[PBEsol + dilute-defect thermodynamics] CuAl (space group C2/m), 0.2 at.% excess Cu, cell with β = 125° (remark: the same calculation in r2SCAN missed its lab check on diffusion in compounds): effective Arrhenius activation energy at 300 °C for vacancy-mechanism diffusion along [010] via V_Al, vacancy formation included = 1.51 eV, effective Arrhenius activation energy at 300 °C for vacancy-mechanism diffusion along [010] via V_Cu, vacancy formation included = 1.92 eV, Q_eff for Al interstitial-mediated diffusion, ∥ b, 300 °C (E_f + Em) = 2.00 eV, Q_eff for Cu interstitial-mediated diffusion, ∥ b, 300 °C (E_f + Em) = 1.68 eV
[PBEsol + dilute-defect thermodynamics] Cu2Al3 (space group P-3m1), 0.2 at.% excess Al (remark: the same calculation in r2SCAN missed its lab check on diffusion in compounds): total effective activation energy (vacancy formation plus migration) for diffusion perpendicular to the c axis by Al vacancies at 300 °C = 1.18 eV, effective activation energy for Al interstitial-mediated diffusion in the basal plane at 300 °C (formation + migration) = 1.84 eV, effective activation energy for Cu interstitial-mediated diffusion in the basal plane at 300 °C (formation + migration) = 1.54 eV